First-principles data

HSE06 on r2SCAN geometries predicts that an O atom (bonded to 1 In and 2 Zn; 2.98 Å from the defect) at interstitial H (charge +1; as a hydroxyl; nearest metals Ga at 2.4 Å, In at 2.6 Å, Zn at 2.7 Å, Zn at 2.7 Å and Ga at 2.9 Å) in non-crystalline InGaZnO4 formed by cooling at 3 kelvin per picosecond (remark: such values missed their lab check; a learned potential made the glass; the sign means little, as η is near 1) has a ¹⁷O quadrupolar coupling constant C_Q of -5.27 MHz.